First-principles data

Br in place of one N atom in the top plane of the N-terminated ε-TaN(10-11) surface, Br relaxes off the site
functional: rev-vdW-DF2
vertical position of Br above the clean surface's outermost atoms: 1.51 Å
Br displacement from the ideal lattice site: 1.78 Å
shortest d(Br–Ta): 2.62 Å
AIM atomic charge q_Br: -0.59 e
max. host atom displacement: 0.18 Å